DFT results

MgGa2I4 [C2/m] was studied in r²SCAN, where its electronic dielectric constant equals 5.89.
Within r²SCAN, BiPO4 [I41/amd] is found to have an electronic dielectric constant of 3.93, a lowest optical phonon frequency at Γ of 78 cm-1 and a highest zone-centre vibrational frequency including the LO shift of 1149 cm-1.
BaCa2F6 [Immm] was studied in HSE, where its electronic dielectric constant equals 2.16, its wavenumber of the softest optical phonon equals 110 cm-1 and its highest phonon frequency equals 424 cm-1.
TeSeO4 [P21] was studied in r²SCAN, where its electronic dielectric constant equals 4.92.
K2TeOF4 [Cmcm] was studied in r²SCAN, where its electronic dielectric constant equals 2.36.
Within r²SCAN, silver tantalum oxide (AgTaO3) [R-3c] is found to have an electronic dielectric constant of 5.92, a wavenumber of the softest optical phonon of 48 cm-1, a highest zone-centre vibrational frequency including the LO shift of 927 cm-1 and a ν(Ag) for oscillation in unison with its own images of 91 cm-1.
Within r²SCAN, perovskite CsCdF3 is found to have an electronic dielectric constant of 2.51, a lowest optical phonon frequency at Γ of 84 cm-1 and a highest zone-centre vibrational frequency including the LO shift of 426 cm-1.
Na3SbO4 [P2/c] was studied in r²SCAN, where its electronic dielectric constant equals 3.01.
Within r²SCAN, KCd4P3 [R-3m] is found to have an electronic dielectric constant of 10.20, a lowest optical phonon frequency at Γ of 42 cm-1, a highest zone-centre vibrational frequency including the LO shift of 297 cm-1 and a mean infrared-active phonon frequency of 77 cm-1.
thallium silver cadmium selenide (TlAg5CdSe4) [Cm] was studied in r²SCAN, where its electronic dielectric constant equals 11.49.
Na2CO3 [Pmmn] was studied in r²SCAN, where its electronic dielectric constant equals 2.08, its wavenumber of the softest optical phonon equals 9 cm-1 and its highest zone-centre vibrational frequency including the LO shift equals 1596 cm-1.
Zn2PoO3Cl2 [P21/m] was studied in r²SCAN, where its electronic dielectric constant equals 4.11.
Within r²SCAN, silver yttrium chloride (Ag3YCl6) [R-3] is found to have an electronic dielectric constant of 3.52, a wavenumber of the softest optical phonon of 27 cm-1, a highest zone-centre vibrational frequency including the LO shift of 281 cm-1 and a ν(Ag) for oscillation in unison with its own images of 69 cm-1.
Within r²SCAN, trigonal Li2ZrF6 is found to have an electronic dielectric constant of 2.27, a wavenumber of the softest optical phonon of 165 cm-1, a highest zone-centre vibrational frequency including the LO shift of 634 cm-1 and a ν(Li) for oscillation in unison with its own images of 368 cm-1.
Within r²SCAN, KCu3S2 [C2/m] is found to have an electronic dielectric constant of 6.99, a lowest optical phonon frequency at Γ of 64 cm-1 and a highest zone-centre vibrational frequency including the LO shift of 328 cm-1.
Within r²SCAN, KI3Cl2 [C2] is found to have an electronic dielectric constant of 4.00.
Within r²SCAN, OsSiS [Pmn21] is found to have an electronic dielectric constant of 15.40, a wavenumber of the softest optical phonon of 139 cm-1, a highest zone-centre vibrational frequency including the LO shift of 526 cm-1, a maximum principal refractive index n_max of 4.12 and an average transverse effective charge of osmium of -5.26 e.
Within r²SCAN, potassium mercury tin fluoride (KHgSnF6) [P1] is found to have an electronic dielectric constant of 2.29, a lowest optical phonon frequency at Γ of 32 cm-1 and a highest zone-centre vibrational frequency including the LO shift of 636 cm-1.
LiZnI6Br [P1] was studied in r²SCAN, where its electronic dielectric constant equals 4.67, its lowest optical phonon frequency at Γ equals 18 cm-1 and its highest zone-centre vibrational frequency including the LO shift equals 245 cm-1.
Within r²SCAN, Cs4BaI6 [C2/m] is found to have an electronic dielectric constant of 2.69.
Within r²SCAN, lithium thallium yttrium fluoride (LiTl2YF6) [Fm-3m] is found to have an electronic dielectric constant of 3.05.
BiHfSbO6 [P312] was studied in r²SCAN, where its electronic dielectric constant equals 4.75, its wavenumber of the softest optical phonon equals 86 cm-1 and its highest zone-centre vibrational frequency including the LO shift equals 674 cm-1.
thallium copper telluride (TlCuTe) [Pnma] was studied in r²SCAN, where its electronic dielectric constant equals 20.45.
scandium palladium phosphide (ScPdP) [F-43m] was studied in r²SCAN, where its electronic dielectric constant equals 14.76.
Within r²SCAN, K2TiF6 [P-3m1] is found to have an electronic dielectric constant of 2.24, a wavenumber of the softest optical phonon of 60 cm-1, a highest zone-centre vibrational frequency including the LO shift of 678 cm-1 and a Pekar factor 1/ε∞ − 1/ε_0 of 0.318.
Within r²SCAN, cesium sodium palladium phosphide (CsNaPdP2) [Cmcm] is found to have an electronic dielectric constant of 8.64.
titanium tin oxide (TiSnO4) [I41md] was studied in r²SCAN, where its electronic dielectric constant equals 5.36, its lowest optical phonon frequency at Γ equals 78 cm-1 and its highest zone-centre vibrational frequency including the LO shift equals 780 cm-1.
Within r²SCAN, sodium holmium titanium oxide (NaHoTi2O6) [Pbcm] is found to have an electronic dielectric constant of 5.21, a lowest optical phonon frequency at Γ of 63 cm-1, a highest zone-centre vibrational frequency including the LO shift of 864 cm-1 and a mean infrared-active phonon frequency of 139 cm-1.
Within r²SCAN, mercury tin bromide (Hg2SnBr6) [C2/m] is found to have an electronic dielectric constant of 5.42.
Within r²SCAN, BiCd2O2(AsO4) [Cmc21] is found to have an electronic dielectric constant of 4.15, a lowest optical phonon frequency at Γ of 42 cm-1, a highest zone-centre vibrational frequency including the LO shift of 830 cm-1 and a mean infrared-active phonon frequency of 117 cm-1.
strontium lead oxide (SrPbO2) [C2/c] was studied in r²SCAN, where its electronic dielectric constant equals 5.37, its wavenumber of the softest optical phonon equals 53 cm-1 and its highest zone-centre vibrational frequency including the LO shift equals 500 cm-1.
Within r²SCAN, InSiTe3 [R-3] is found to have an electronic dielectric constant of 10.86.